1. S on O's site near the interface of amorphous HfO2 on monolayer MoS2, 1.4 Å into the amorphous HfO2 from interface 2, at a site bonded to 4 Hf: HSE06+D3(BJ) (remark: one site in one model; a metastable level; includes a wider rearrangement of the stack; this method missed its lab check; includes rebonding) vertical level above valence band of monolayer MoS2 (charge +1 to 0) 2.20 eV, relaxation energy after the vertical transition (charge +1 to 0) 1.20 eV, vertical level above valence band of monolayer MoS2 (charge 0 to +1) 0.07 eV, relaxation energy after the vertical transition (charge 0 to +1) 0.93 eV, mass-weighted displacement ΔQ between the charge states (+1/0) 7.3 amu^½ Å